DFT results

With rev-vdW-DF2//r2SCAN+rVV10, we obtain for InMe3 adsorbed on fluorinated α-Al2O3(0001), with 5.1 terminal F and 5.1 bridging F per nm² (coverage 0.73 per nm², reacted: split into InC2H6 (on F) and CH3 (on Al), 1 In-C bond opened) (remark: not checked against measurements; other products may be lower) an adsorption energy with surface reaction, referenced to the gas-phase molecule (exothermic negative) of -1.94 eV.

Calculations on B2H6 on the fluorinated (111) surface of bixbyite Y2O3 carrying 3.1 bridging F atoms per nm² (coverage 0.52 per nm², reacted: 1 of its B on 1 O and 1 Y, 1 of its B on 1 Y, 2 of its H on 1 Y, rearranged, and in the adsorbate 1 B-H bond opened) with r2SCAN+rVV10 (remark: not checked against measurements; other products may be lower) yield an adsorption energy with surface reaction, referenced to the gas-phase molecule (exothermic negative) of -1.94 eV.

Calculations on Si2Cl6 on an initially clean (110) surface of In0.5Ga0.5As (coverage 0.69 per nm², reacted: split into Si2Cl5 (on As) and Cl (on Ga), 1 Si-Cl bond opened) with ωB97M-V//r2SCAN+rVV10 (remark: the same calculation in r2SCAN+rVV10 missed its lab check; the alloy is an ordered stand-in; other products may be lower) yield an adsorption energy with surface reaction, referenced to the gas-phase molecule (exothermic negative) of -1.62 eV.

With vdW-DF2, we obtain for InMe3 adsorbed on bare RuO2(110) (coverage 0.85 per nm², reacted: split into InC2H6 (on O) and CH3 (on O), 1 In-C bond opened) (remark: the same calculation in r2SCAN+rVV10 missed its lab check; other products may be lower) an adsorption energy with surface reaction, referenced to the gas-phase molecule (exothermic negative) of -2.82 eV.